Computed values

We ran r²SCAN+U+rVV10 on NiRb2HCl6 (space group No. 12) and found that its E(VB) − E(VB−1) in the spin channel of the valence-band maximum is 0.00 eV.
When InZnPtRh (space group No. 47) is calculated with DFT (r2SCAN), the second-order elastic constant C11 is 223 GPa, the second-order elastic constant C12 is 161 GPa, the second-order elastic constant C13 is 158 GPa, the second-order elastic constant C22 is 258 GPa, the second-order elastic constant C23 is 119 GPa and the second-order elastic constant C33 is 261 GPa.